DFT results

Crystal & System & Theory & Remark & Result \\
\hline
Rh(111) surface, no adsorbates or surface termination groups & reaction OMe* → H2C=O* + H* (ligand's decomposition on a metal; following MeOH → OMe* + H), 0.99 nm² cell & r²SCAN+rVV10 & r2SCAN+rVV10's magnetism here may be an artefact & ΔE$_{ZPE}$ of activation -0.16 eV; zero-point vibrational energy (ZPVE) correction to the reaction energy -0.16 eV \\
hydroxylated α-Al$_{2}$O$_{3}$(0001) surface bearing 15.3 bridging OH per nm² & reaction O-H* + As(NMe2)3 → O-As(NMe2)2* + HNMe2 (first ligand exchange), 1.37 nm² cell & r²SCAN+rVV10 & - & ZPE contribution to E$_{a}$ (from the adsorbed state) 0.00 eV; zero-point correction to E$_{TS}$ − E(separated reactants) 0.02 eV; ZPE correction to E$_{ads}$ (before reaction) 0.03 eV; vibrational zero-point energy of the separated products relative to the separated reactants -0.03 eV \\
otherwise clean Ge(001)-2×1, strained by −3.0% in its plane & reaction SiH3* → SiH2* + H* (decomposition of an adsorbed fragment; the group's H moves to a surface Ge atom that is three or more bonds from its site, and its Si atom bonds to a surface Ge atom that is two bonds from its site) at the two atoms of one dimer (Ge-SiH3 and Ge-H), 2.41 nm² cell & r²SCAN+rVV10 & - & ΔE$_{ZPE}$ of activation -0.10 eV \\
amorphous Si3N4 with 4.3 NH2 and 4.3 NH per nm² & etch step (*N)Si(OH)3 + H2O(g) + H2O(g) → *NH + H2O(g) + Si(OH)4(g) (H2O breaking the last Si-N back bond, with a second H2O as the proton's relay; once the site has reacted with 2 H2O), at the Si that starts bonded to O at 1.63, O at 1.64, O at 1.64 and N at 1.71 Å, whose 1.71 Å bond breaks, 1.16 nm² cell & r²SCAN+rVV10 & one patch of a glass that a learned potential made; one site of one small amorphous model; the surface is metastable, as it has a lower form & zero-point vibrational energy (ZPVE) correction to the barrier height from the adsorbed state -0.09 eV; zero-point energy difference, transition state minus isolated reactants 0.13 eV; zero-point correction ΔE$_{ZPE}$ to the adsorption energy of the co-adsorbed reactant pair 0.22 eV \\
α-cristobalite SiO$_{2}$(101) surface with a single-silanol density of 4.9 nm⁻² & reaction O-Mo(NtBu)2(NMe2)* + H2O → O-Mo(NtBu)(NHtBu)(NMe2)(OH)* (addition across a double bond; following O-H* + Mo(NtBu)2(NMe2)2 → O-Mo(NtBu)2(NMe2)* + HNMe2; the grafted Mo is bonded to one O of the surface), 1.63 nm² cell & r²SCAN+rVV10 & - & ZPE(TS) − ZPE(adsorbed state) -0.11 eV; zero-point vibrational contribution to the energy of the activated complex, relative to the separated reactants 0.01 eV; ΔZPE_ads before reaction 0.12 eV \\
fluorinated (-111) facet of m-HfO$_{2}$ carrying 18.3 F per square nanometre & ligand transfer F* + Si(CH3)3(NMe2) → NMe2* + SiF(CH3)3, which hands NMe2 to a top Hf atom (originally bonded to 5 F and 3 O), 1.31 nm² cell & r²SCAN+rVV10 & the starting site has a lower form; the surface is metastable, as it has a lower form & ΔE$_{ZPE}$ for the barrier measured from the adsorbed state -0.02 eV; zero-point contribution to the energy of the transition state above the separated reactants -0.02 eV; zero-point energy correction to the pre-reaction adsorption energy 0 eV; difference in zero-point vibrational energy between the separated products and the separated reactants 0.00 eV \\
otherwise clean AlN(11-20) & reaction NH3(g) + C2H5* → NH2* + C2H6(g) (exchange with a surface group; the molecule's H atom bonds to the surface group's C atom, and the rest of the molecule stays on the surface) at a surface Al atom, a neighbouring N bears H, 1.07 nm² cell & r²SCAN+rVV10 & - & ZPE contribution to E$_{a}$ (from the adsorbed state) -0.13 eV; zero-point correction to E$_{TS}$ − E(separated reactants) -0.02 eV; ZPE correction to E$_{ads}$ (before reaction) 0.11 eV; vibrational zero-point energy of the separated products relative to the separated reactants 0.06 eV \\
2×1-reconstructed Si(001) with rebonded SB steps, otherwise H-terminated & reaction BCl3(g) → BCl2* + Cl* (dissociative adsorption) at the two atoms of the upper terrace's last dimer (bare Si and bare Si), 4.73 nm² cell & r²SCAN+rVV10 & a bare dimer is flat rather than buckled in some state & ZPE(TS) − ZPE(adsorbed state) -0.01 eV; zero-point vibrational contribution to the energy of the activated complex, relative to the separated reactants -0.01 eV; ΔZPE_ads before reaction 0.00 eV; change in the product's energy relative to the separated reactants on including ZPE 0.03 eV \\
(111)-oriented bixbyite Y$_{2}$O$_{3}$ with a clean surface & ligand transfer O* + SiF4 → O-SiF3* + F*, which hands F to a top Y atom (originally bonded to 5 O), 1.94 nm² cell & r²SCAN+rVV10 & - & ΔE$_{ZPE}$ for the barrier measured from the adsorbed state 0.00 eV; zero-point contribution to the energy of the transition state above the separated reactants 0.02 eV; zero-point energy correction to the pre-reaction adsorption energy 0.02 eV \\
GaAs(110), with one OH on each top Ga and one H on each top As & reaction O-H* + TiCl4 → O-TiCl3* + HCl (first ligand exchange), 1.35 nm² cell & r²SCAN+rVV10 & - & ZPE(TS) − ZPE(adsorbed state) -0.16 eV; zero-point vibrational contribution to the energy of the activated complex, relative to the separated reactants -0.12 eV; ΔZPE_ads before reaction 0.04 eV; zero-point vibrational contribution to the energy of reaction, from isolated reactants to isolated products -0.10 eV \\
clean (110) facet of InAs & etch step *In + *AsH2 + HBr(g) → *In-Br + AsH3(g) (HBr turning AsH2 into AsH3; once the site has reacted with 2 HBr), 1.57 nm² cell & r²SCAN+rVV10 & the saddle covers only a later part of the step & zero-point vibrational energy (ZPVE) correction to the barrier height from the adsorbed state -0.01 eV; zero-point energy difference, transition state minus isolated reactants 0.00 eV \\
bare GaN(10-10) & etch step NF3(g) → 3 F (each on 1 Ga) + N (on 1 N), which frees N2, with the surface's Ga-N formed, and Ga-N and Ga-N parted (NF3 breaking its N-F bond), 0.99 nm² cell & r²SCAN+rVV10 & - & zero-point vibrational energy (ZPVE) correction to the barrier height from the adsorbed state -0.06 eV; zero-point energy difference, transition state minus isolated reactants -0.02 eV; ZPE correction to E$_{ads}$ (before reaction) 0.04 eV; zero-point term in the energy of reaction, referenced to the separated reactants 0.01 eV \\
clean AlSb(110) surface & reaction Si2H6(g) → SiH3* + SiH3* (dissociative adsorption; SiH3 goes to the Sb atom and SiH3 to the Al atom) at two bonded surface atoms (bare Al and bare Sb), 1.61 nm² cell & r²SCAN+rVV10 & - & ZPE(TS) − ZPE(adsorbed state) -0.04 eV; zero-point vibrational contribution to the energy of the activated complex, relative to the separated reactants -0.01 eV; ΔZPE_ads before reaction 0.03 eV; change in the product's energy relative to the separated reactants on including ZPE 0.01 eV \\
fluorinated (-111) facet of m-ZrO$_{2}$ carrying 18.0 F per square nanometre & ligand transfer F* + SiCl4 → Cl* + SiFCl3, which hands Cl to a top Zr atom (originally bonded to 5 F and 3 O; already with 1 Cl in place of as many F), 1.33 nm² cell & r²SCAN+rVV10 & the starting surface has a lower form; the surface is metastable, as it has a lower form & ΔE$_{ZPE}$ for the barrier measured from the adsorbed state 0.00 eV; zero-point contribution to the energy of the transition state above the separated reactants 0.02 eV; zero-point energy correction to the pre-reaction adsorption energy 0.01 eV \\
bare TiN(100) & reaction AlMe2* → AlMe* + Me* (further dissociation; following AlMe3 → AlMe2* + Me*; the grafted Al is bonded to one N of the surface), 1.16 nm² cell & r²SCAN+rVV10 & its electronic state is in doubt; the saddle may be that of another motion & ΔE$_{ZPE}$ of activation -0.05 eV \\
otherwise H-covered Ge(001)-2×1 & reaction SiH3CH3(g) → SiH2CH3* + H* (dissociative adsorption; SiH2CH3 goes to the Ge atom and H to the Sn atom) at the two atoms of one dimer (bare Ge and bare Sn), 2.56 nm² cell & r²SCAN+rVV10 & - & ZPE(TS) − ZPE(adsorbed state) -0.06 eV; zero-point vibrational contribution to the energy of the activated complex, relative to the separated reactants -0.04 eV; ΔZPE_ads before reaction 0.02 eV; change in the product's energy relative to the separated reactants on including ZPE 0.00 eV \\